Simulation summary

With HSEsol, we obtain for Ca on La's site next to Hf on Al's site in rhombohedral LaAlO3 (space group R-3c) (in its lowest form at each charge) (remark: rough, as the host's stress is far from linear; depends on the cell's size; not checked against measurements) an Ω_rel at q = 0 of 12.7 Å3, a strain derivative of the formation energy in charge state 0 under tensile biaxial strain in the (001) plane of -51 meV/%, a minimum ∂E_form/∂ε over orientations, uniaxial tension along [100] with lateral relaxation, charge state 0 of -34 meV/% and a dE_f/dε for uniaxial stress ∥ [100] (ε > 0 in tension, q = 0, max. over orientations) of 23 meV/%.
Calculations on Hf_Ga-doped α-Ga2O3 (R-3c) at 3.12% Ga-site occupancy (1.3×10^21 cm^-3) (periodic array of neutral dopants, at the undoped r2SCAN lattice, no spin-orbit coupling) with TASK on r2SCAN geometries (remark: not checked against measurements) yield a Fermi level position above the CBM of 1.176 eV.
Calculations on zinc-site platinum in B4 zinc oxide (charge -1, 1 unpaired electron, Pt relaxed off the site, no free-carrier scattering, 1e20 defects/cm³) with HSE06 (partly with r2SCAN force constants) + T-matrix and Boltzmann transport (remark: the same calculation in r2SCAN missed its lab check on dopants that give free carriers; the defect's scattering is probably a little low; leaves out scattering by the defect's spin or reorientation) yield a κ_lat perpendicular to c at 300 K of 22.7 W/mK and a κph(300 K) along c of 24.8 W/mK.
Calculations on gaseous PdH2 (name: palladium dihydride) with G0W0@ωB97X-D3(BJ)//ωB97X-D3(BJ) (remark: not checked against measurements; a species has a lower, rearranged form) yield an EB of occupied level 7 (numbered from the HOMO, degenerate levels grouped) of 12.5 eV, an EB of occupied level 8 (numbered from the HOMO, degenerate levels grouped) of 13.2 eV and an EB of occupied level 9 (numbered from the HOMO, degenerate levels grouped) of 14.2 eV.
With HSE06, we obtain for As substituting for Al near the interface of Al2O3 with the cation-terminated In0.5Ga0.5As(001) surface (2.1 Å into the amorphous Al2O3 from interface 1, the upper cation-terminated (001) face of In0.5Ga0.5As against Al2O3, at a site bonded to 6 O) (remark: one site in one model; one charge is only metastable; includes a wider rearrangement of the stack; not converged with the cell's size; this method missed its lab check) a thermodynamic charge transition level ε(+2/0) referenced to the In0.5Ga0.5As valence band maximum of -0.12 eV, an E_CBM(In0.5Ga0.5As) − ε(+2/0) of 0.64 eV, a defect level (+2/0) above EV of a-Al2O3 of 2.15 eV, a (+2/0) charge transition level below the CBM of amorphous Al2O3 of 3.29 eV, a thermodynamic charge transition level ε(+1/0) referenced to the In0.5Ga0.5As valence band maximum of -0.95 eV and an E_CBM(In0.5Ga0.5As) − ε(+1/0) of 1.47 eV.
With r2SCAN+rVV10 on r2SCAN geometries, we obtain for an excess Co atom in non-crystalline ZrSiO4 (charge +3, Fermi level at mid-gap, mean over cells' lowest sites) (remark: not checked against measurements; a learned potential made the glass) an E_sol (ref. bulk Co) of 1.83 eV and a solution energy with a gas-phase Co atom as reference of -3.07 eV.
Calculations on Sn on Li's site in ferroelectric LiNbO3 (space group R3c) with HSE06 (remark: the host's gap is unsure) yield a (3+/+) transition level below the conduction band of 0.95 eV.
Calculations on gaseous VMe2 (name: dimethylvanadium) with binary-encounter-Bethe (BEB) theory on G0W0 levels//ωB97X-D3(BJ) (remark: not checked against measurements) yield a Maxwellian electron-impact ionization rate coefficient at Te = 2 eV of 6.3e-16 m³/s, a Maxwellian electron-impact ionization rate coefficient at Te = 3 eV of 4e-15 m³/s, a Maxwellian electron-impact ionization rate coefficient at Te = 5 eV of 2.1e-14 m³/s and a Maxwellian electron-impact ionization rate coefficient at Te = 10 eV of 9.4e-14 m³/s.
With r2SCAN, we obtain for an interstitial iron atom in hexagonal Pd2Si (palladium silicide) (space group P-62m, hexagonal) (remark: not checked against measurements) a dissolution energy of Fe, referenced to bulk Fe of 0.73 eV.
Calculations on the reaction MoO2Cl2* → MoOCl2* + O* on Mo(110) precovered with 14.3 Al per nm² (1.12 nm² cell) with r2SCAN+rVV10//rev-vdW-DF2 (remark: the same calculation in rev-vdW-DF2 missed its lab check on clean surfaces' barriers; it may split as it lands) yield an activation barrier relative to the adsorbed reactant of 1.00 eV.
With BEEF-vdW on rescaled rev-vdW-DF2 geometries, we obtain for the Sc-terminated ScSi(010) surface with one Sc atom at 2.6 Å depth replaced by Hf (axes c < a < b) (remark: the same calculation in rev-vdW-DF2 missed its lab check on pure metals; reference state: run without spin, though it may be magnetic) an E_seg (vs. equivalent site 4.8 Å deep, negative when this site is preferred) of 0.02 eV.
Calculations on the zirconium–fluorine complex (Zr_La–F_O) in hexagonal lanthanum oxide (charge +1, spin 1/2, on the O site with 6 La at a mean 2.73 Å, about C1 symmetry, nucleus: La with 7 O at 2.31 to 2.80 Å, 3.73 Å from the atom with the most spin) with DD-PBE0 on HSE06 geometries yield a Voronoi atomic spin population ρ of 0.008 electrons.
With ωB97M-V//ωB97X-D3(BJ), we obtain for the gas-phase dissociation Y(NMe2)3⁻ → Y(NMe2)2⁻ + NMe2 (remark: not checked against measurements) a dissociation energy (T = 0 K) of 3.15 eV.
Calculations on an ordered monolayer of the phosphonic acid C18H39O3P (R-PO(OH)2 → RPO3* + H2, R = octadecyl) on bare Ag(111) (3.47 molecules per nm², 1 per cell) with optB88-vdW on rev-vdW-DF2 geometries (remark: not checked against measurements) yield an average reaction energy per adsorbate (uncoated surface and gas as reference, negative = favourable) of -2.10 eV.
Calculations on atomic O adsorbed on Ni-terminated δ-Ni2Si(100) (axes b < a < c) precovered with 5.7 CO per nm² (1.05 nm² cell) with RPBE//rev-vdW-DF2 (remark: the same calculation in rev-vdW-DF2 missed its lab check on clean surfaces) yield a formation energy relative to H2O(g) and H2(g) of 0.21 eV and an E_ads − E_ads(clean surface), positive if weaker of 0.15 eV.
Calculations on an O atom (bonded to 2 Ga and 2 Zn; 2.51 Å from the defect) at interstitial H (charge -1; as H on metal; nearest metals Ga at 1.6 Å, Zn at 2.2 Å, Ga at 2.5 Å, Zn at 2.9 Å and Zn at 3.0 Å) in amorphous Ga-Zn-O with Ga:Zn = 1:1 with r2SCAN (remark: not checked against measurements; a learned potential made the glass; usually not the lowest form at this charge; without the cell's charged background, about 0.2 eV higher per unit of positive charge; with the core hole its sign may differ) yield an initial-state ΔBE(O 1s) vs. the O mean in the defect-free film of 0.26 eV and an O 1s binding energy shift without final-state effects, relative to the same atom in the absence of the defect of -0.62 eV.
With r2SCAN+rVV10, we obtain for a rutile TiO2 supercell (12 formula units) with 2 Zn and 4 Sb substituting for Ti atoms (lowest arrangement found, stress-free, space group Cmmm, the ideal rutile cell's axes a ≤ b) (remark: this method missed its lab check; undoped rutile TiO2 comes out much too soft) a polar soft-mode frequency ωSM along a of 226 cm⁻¹, a soft-mode frequency along the b axis of 226 cm⁻¹, a frequency of the soft mode polarized along c of 152 cm⁻¹, a proportion of the ionic dielectric response along a arising from the soft phonon of 0.17, a relative contribution of the soft mode to the lattice dielectric constant along b of 0.17 and a soft-mode dielectric strength normalised to the sum over all polar phonons (E ∥ c) of 0.40.
With binary-encounter-Bethe (BEB) theory on G0W0 levels//ωB97X-D3(BJ), we obtain for gaseous SiMe3(NMe2) (name: (dimethylamino)trimethylsilane (DMATMS)) (remark: not checked against measurements) an incident electron energy at maximum ionization cross section of 70 eV.
With optB88-vdW//rev-vdW-DF2, we obtain for Si2H6 adsorbed on Si-terminated PtSi(011) (axes b < a < c) precovered with 4.4 PF3 per nm² (1.58 nm² cell) (remark: the same calculation in rev-vdW-DF2 missed its lab check on clean surfaces; the layer rearranges into a lower form than its reference; the search may have missed a lower arrangement of the layer) a ΔE_ads (negative for stable adsorption) of -0.37 eV and an E_ads − E_ads(clean surface), positive if weaker of 0.07 eV.
Calculations on CH3C(ads) → CH2C(ads) + H(ads) on Al-terminated NiAl(100) with harmonic transition-state theory on RPBE//rev-vdW-DF2 yield a log10 k_fwd (s⁻¹) at 200 °C of -2.1, a log10 k_fwd (s⁻¹) at 300 °C of 0.4, a log10 k_fwd (s⁻¹) at 400 °C of 2.2 and a common logarithm of the rate constant of the back reaction in s⁻¹ per site, at 300 °C and unit coverages of 2.8.
With rev-vdW-DF2, we obtain for subsurface B interstitial at the Al-terminated θ-CuAl2(001) surface (1.4 B atoms/nm², most stable site 2.15 to 5 Å deep) a height h of B above the top atoms of the bare surface of -3.47 Å, a shortest d(B–Al) of 2.07 Å, a shortest d(B–Cu) of 2.36 Å and a Bader charge on B of -2.48 e.
Calculations on the fluorine–silicon complex (F_i–Si_Ga) in wurtzite gallium nitride (charge 0, Cs symmetry, atom: the defect's Si, with 1 F and 4 N as neighbours) with r2SCAN (remark: further local modes may be missing) yield a highest local vibrational mode (LVM) frequency with only this atom allowed to move of 506 cm⁻¹, an Einstein wavenumber along the intermediate principal axis (all other atoms fixed) of 496 cm⁻¹ and a single-atom vibrational frequency in the softest direction with all other atoms frozen of 488 cm⁻¹.
Calculations on Al(CH2CHCH2)(C2H5)2(ads) → Al(CH2CHCH2)(C2H5)(ads) + C2H5(ads) on Ni2Al3(10-11) with Al termination with rev-vdW-DF2 (remark: this method puts whole depositions too far uphill) yield a reaction energy at infinite separation of the adsorbed species of -0.54 eV.
With r2SCAN+rVV10, we obtain for the etch step (*O)SiF(CH3)2 + HF(g) + H2O(g) → *OH + H2O(g) + SiF2(CH3)2(g) (HF breaking the last Si-O back bond, with H2O as the proton's relay) on α-cristobalite SiO2(101) with 4.9 single silanols per nm² (1.63 nm² cell) a slab HOMO energy vs. vacuum before the reaction step of -7.69 eV, a slab conduction band minimum (CBM) including surface states, relative to vacuum, before reaction of -1.24 eV, a slab HOMO energy vs. vacuum after reaction, with any gas-phase product removed of -8.32 eV and a slab LUMO energy vs. vacuum after reaction, with any gas-phase product removed of -1.60 eV.